Computed values

[GAM] Cs2KMoBrF5 in I4mm, -1.5% biaxial strain in the (001) plane: volume = 24.9 Å³/atom
[r2SCAN meta-GGA] Mo4AlSiN2 in P-6m2, hexagonal: volume = 12.5 Å³/atom
[HSE06 hybrid DFT] BaPt3Cu2 in P6/mmm, hexagonal: lowest optical phonon at the zone centre (negative if imaginary) = 65.04 cm⁻¹
[DFT-LDA] RhPt4Au4 in I4/mmm, tetragonal (remark: doubtful: it includes the strain energy of another functional's geometry): formation energy = 0.10 eV/atom
[AM05] AuAlS2 in R-3m, rhombohedral: formation energy = -0.67 eV/atom
[r2SCAN meta-GGA] LiAgS in F-43m: density = 4.584 g/cm³, mean distance to the nearest neighbour = 2.585 Å, lattice constant a = 5.970 Å, mean distance from the S site to its 8 nearest neighbours = 2.585 Å
[SevenNet-l3i5 (machine-learned potential)] HfZrTaNbGe2 in C2/c, monoclinic: transverse speed of sound in a polycrystal = 2.143 km/s, elastic Debye temperature = 271.1 K
[r2SCAN meta-GGA] RbSrIrH6 in F-43m, cubic: volume = 13.8 Å³/atom
[r2SCAN meta-GGA] Mg5Pt3 in Cmmm, orthorhombic: volume = 16.5 Å³/atom
[PBEsol on HSE06 bands+SOC] LiAuH2 in R-3m, rhombohedral, +1.5% uniaxial strain along [0001]: electron mobility at 300 K (mean over directions) = 1412 cm²/(V s), electron mobility at 300 K (along the stress) = 341.8 cm²/(V s), electron mobility at 300 K (across the stress, on average) = 1948 cm²/(V s)
[optB88-vdW] TiSnPtSe6 in P312, trigonal, at 3 GPa: lowest optical phonon at the zone centre (negative if imaginary) = -63.26 cm⁻¹
[GGA-PBEsol] V3C2 in R-3c, rhombohedral: phonon-limited resistivity at 300 K = 45.0 μΩ cm
[r2SCAN meta-GGA] Ti2GaN in R3m, rhombohedral, on the lattice of Ti2AlN: resistivity from phonons at 300 K (in the basal plane) = 19.97 μΩ cm, resistivity from phonons at 300 K (along c) = 43.95 μΩ cm, electron-phonon coupling constant λ = 0.291, electrons' mean free path at 300 K = 6.557 nm
[MACE-MPA-0 (machine-learned potential)] CaCu2Si2N in I4/mmm, tetragonal: lowest optical phonon at the zone centre (negative if imaginary) = 112.4 cm⁻¹
[HSEsol] AgZrZnSn in Pmmm, orthorhombic, on the lattice of MgZrZnSn: theoretical band gap = 0.00 eV
[GGA-PBEsol] MnFe2Pd3 in P4/mmm, on the lattice of MnFe2Co3: mean distance to the nearest neighbour = 2.431 Å, mean distance from the Pd site to its first shell of neighbours = 2.563 Å
[SevenNet-l3i5 (machine-learned potential)] AgMn2TlTe4 in I-42m, tetragonal: formation energy = -0.14 eV/atom
[GGA-PBEsol] LiAg2Sc3O6 in C2/m: bulk modulus = 126 GPa
[HSE06 hybrid DFT] Pb3CdSTe3 in Amm2, orthorhombic: formation energy = -0.46 eV/atom
[r²SCAN+rVV10] Pd2CuGa in P4/mmm, tetragonal: formation energy = -0.49 eV/atom
[GGA-PBEsol] PbGeSeTe in R3m, on the lattice of PbSnSeTe: theoretical smallest direct gap = 0.677 eV
[r2SCAN meta-GGA] Nb8Al in Fmmm, orthorhombic: lattice constant a = 4.620 Å, lattice constant b = 9.832 Å, lattice constant c = 14.11 Å, density = 7.980 g/cm³, mean distance to the nearest neighbour = 2.814 Å
[PET-OMat-S (machine-learned potential)] Al2S3 in C2/m (remark: without LO-TO splitting): highest zone-center phonon frequency = 462 cm-1
[rVV10] SnSb2S2Te2 in R3m, rhombohedral, +0.8% uniaxial strain along [1-100]: lowest optical phonon at the zone centre (negative if imaginary) = 17.51 cm⁻¹
[MS-B86bl] Cs2K2OCl2 in I4/mmm: volume = 37.3 Å³/atom
[PBEsol+D3(BJ)] CaMg2P2 in P-3m1, -3.6% uniaxial strain along [0001]: theoretical band gap = 0.90 eV
[DFT-LDA] YNb2Al4 in I4/mmm, tetragonal: theoretical band gap = 0.00 eV
[TPSS] chalcopyrite CdSiSb2 (remark: doubtful: the gap is so narrow that the bands may be inverted): hole mass (harmonic mean over directions) = 0.047 m_e
[GFN1-xTB (tight binding)] alpha-Sn, +1.6% uniaxial strain along [001], other dimensions held: energy relative to the unstrained cell = 2.110 meV/atom, uniaxial stress, positive in tension = 1.189 GPa
[PET-OMat-S (machine-learned potential)] Fe9Ge in C2/m, monoclinic, at 20 GPa (remark: without LO-TO splitting): highest zone-center phonon frequency = 380 cm-1
[PET-OMAD-S (machine-learned potential)] YAlN2 in P3m1, trigonal: bulk modulus = 126 GPa
[HSE06+D3(BJ)] Tl3InH4S4 in P1, triclinic: hole mass (harmonic mean over directions) = 1.578 m_e, highest zone-centre vibration of the computed cell = 4310 cm⁻¹